1. Ir(111), with a quarter layer of O in fcc hollows (2×2), surface Ir atom (bonded to 9 Ir, and to Cl of the adsorbate; 1.2 Å below the adsorbate-free surface's top heavy atom; one of 3 alike) beside reacted SnCl4 (split into ClSn (on Ir) and 3 × Cl (on Ir)), coverage 0.98 per nm²: PBEsol ΔSCF on r2SCAN+rVV10 geometries (remark: its lab check passed, but had no case like this; other products may be lower) core-level Ir 4f7/2 binding energy (from the Fermi level, calibrated to one measured line) 60.52 eV, core-level Ir 4f7/2 binding-energy shift (relative to the substrate's own line) -0.28 eV